chalcopyrite AgInTe2, structure relaxed with r2SCAN+rVV10
functional: r²SCAN+rVV10 with independent particles and G0W0's gap
remark: at long wavelengths
birefringence: 0.00912